WCl(OH)5²⁻ (aq), octahedral, S = 1 by B3LYP-D4/C-PCM with no outer waters => maximum harmonic frequency ω_max 3786 1/cm
diamond-cubic Ge, C at a substitutional site paired with P at a substitutional site, spin magnetic moments of 0 and 1 μB in charge states +1 and 0, respectively by DD-r2SCAN (remark: a lower electronic state was found; the pair isn't bound at some charges; one vibration describes it poorly; such values missed their lab check) => Huang–Rhys factor in charge state +1, starting from the geometry of charge state 0 20, effective phonon energy at charge +1, +1/0 configuration coordinate 33 meV, effective phonon energy at charge 0, +1/0 configuration coordinate 15 meV
diffusion of As along the Σ11 (113)[1-10] symmetric tilt GB in fcc Rh by RPBE (remark: the same calculation in r2SCAN missed its lab check) => ΔE_sub of As relative to the most stable As state there 0.00 eV, energy difference between the substitutional As–vacancy pair on Rh sites and the most stable state of As there 1.09 eV, E(As interstitial or interstitialcy) − E(most stable As state there) 1.51 eV
amorphous mixed oxide of indium, gallium and zinc in the atomic proportions 1:4:1, Zn atom (neighbours O at 1.95, 1.99 and 2.07 Å; nearest metal Ga at 2.84 Å; 1.66 Å from the defect) at an O vacancy (charge +1; the missing O was bonded to 2 Ga and 1 Zn; nearest metals Ga at 1.7 Å, Zn at 1.7 Å, Ga at 2.9 Å, Ga at 3.1 Å and Ga at 3.3 Å) by DFT (r2SCAN) (remark: a learned potential made the glass; this form is never the stable one in HSE06) => s contribution to the local spin moment in the PAW sphere 0.021 electrons, spin-up minus spin-down p occupancy of the atom's PAW sphere 0.020 electrons, local d spin magnetization in the PAW sphere 0.018 electrons